DFT results

| crystal | space group | system | observed | functional | remark | onset of strong absorption (10 per μm) [eV] | reflectance at 589 nm [%] | refractive index at 589 nm | extinction coefficient at 589 nm | refractive index at 193 nm | extinction coefficient at 193 nm |
|---|---|---|---|---|---|---|---|---|---|---|---|
| monoclinic Cd3S2Se | Cc | - | - | HSE06 | - | 3.317 | 21.11 | 2.686 | 0.181 | 2.669 | 1.671 |
| CrO2 | R3m | - | - | r²SCAN+rVV10 | - | 1.607 | 51.52 | 5.296 | 2.013 | 2.068 | 1.929 |
| TiZrSSe3 | Pm | - | - | r²SCAN+D3(BJ) | - | 1.080 | 44.39 | 2.743 | 2.392 | 1.547 | 1.828 |
| LaGaTeSe | Pm | 4 + 4 superlattice | - | PBEsol | - | 1.633 | 48.87 | 5.025 | 1.735 | 1.090 | 2.320 |
| trigonal Mg4ZnHgAs4 | P3m1 | m/n superlattice, m = 2, n = 2 | - | EV93 | - | 1.557 | 42.70 | 4.373 | 1.288 | 0.946 | 2.357 |
| orthorhombic LaGaSe2 | Pmn2_1 | - | - | PBEsol | - | 1.916 | 47.31 | 5.169 | 1.087 | 1.335 | 2.382 |
| monoclinic Cd2C3 | C2/m | - | - | LAK | - | 2.820 | 22.65 | 2.809 | 0.130 | 1.625 | 1.109 |
| trigonal K6OS2 | P-3m1 | - | - | PBEsol | - | 3.137 | 14.13 | 2.197 | 0.117 | 1.231 | 1.245 |
| orthorhombic Cs2LaScCd2S6 | Amm2 | m/n superlattice, m = 2, n = 2 | - | r²SCAN | - | 3.164 | 17.48 | 2.437 | 0.000 | 2.065 | 1.334 |
| tetragonal AlAs (aluminium arsenide) | P4_2/mnm | - | AlAs (F-43m): refractive index = 3.18 (near band-gap wavelength) | EV93 | - | 3.000 | 28.19 | 3.264 | 0.006 | 1.336 | 2.779 |
| macedonite (lead titanium oxide) | - | - | refractive index = 2.6977 (at 589 nm) | PBEsol | doubtful: it relaxed to a cell whose proportions differ from the given one's by over 8% | 3.103 | 23.89 | 2.912 | 0.001 | 2.560 | 1.986 |
| tetragonal HfTiGe2O8 | I-4 | m/n superlattice, m = 1, n = 1 | - | r²SCAN | - | 3.175 | 16.44 | 2.364 | 0.000 | 2.254 | 1.177 |
| MgCdC3 | P2/m | 1 + 1 superlattice | - | PBEsol | - | 1.670 | 36.73 | 3.650 | 1.205 | 1.797 | 1.536 |
| orthorhombic Al2SbAs | Cmmm | m/n superlattice, m = 3, n = 3 | - | r²SCAN | - | 2.662 | 31.86 | 3.589 | 0.083 | 1.005 | 2.462 |
| rutile (titanium(IV) oxide) | - | - | refractive index = 2.903 (rutile, at 589 nm, higher of two principal indices) | TASK | - | 3.504 | 20.25 | 2.636 | 0.000 | 1.729 | 0.858 |
| RbKO2 | Aem2 | 1 + 1 superlattice | - | HSE06 | - | 4.655 | 5.479 | 1.611 | 0.000 | 1.614 | 0.126 |